DFT results

compound	symmetry	case	method	remark	result
SiGe₂N₄	P2₁/m, #11	-	DFT (PBE)	-	mean atomic volume 12 Å3/atom
BiSnSbTe₄	R3m, #160	-	rev-vdW-DF2	-	calculated VBM–CBM gap 0.2 eV
InAl₂B₃N₆	Cm, #8	-	HSE06@PBE	-	calculated VBM–CBM gap 3.6 eV
ordered GaSe₀.₅S₀.₅	R3m, #160	ultrathin sheet, 1 layer	PBE+D3(BJ)	doubtful	electron affinity 4.0 eV
ordered Hg₀.₅Zn₀.₅Se	P3m1, #156	(112̄0) face, 8.3 Å film	DFT (PBE)	-	ionization energy 5.5 eV
SnZrTiKO₆	Cm, #8	-	MACE-MPA-0 (machine-learned potential)	-	arithmetic mean of the Voigt and Reuss shear moduli 17.78 GPa; VRH-averaged elastic modulus E 47.11 GPa; highest phonon frequency at q = 0 for the cell used in the calculation 801.8 cm^-1; ν_VRH 0.325; isotropic aggregate V_P 4.696 km s⁻¹; transverse elastic wave velocity in the polycrystal 2.391 km s⁻¹
VHfS₄	-	ultrathin sheet	BLYP	-	DOS within ~0.4 eV of E_F 0.445 states/eV per atom; DOS spin polarization near E_F 82.32 %; largest on-site spin moment 1.027 μ_B
ZrHf₂S₆	C2/m, #12	ultrathin sheet, 1 layer	optB88-vdW	-	electron affinity 5.6 eV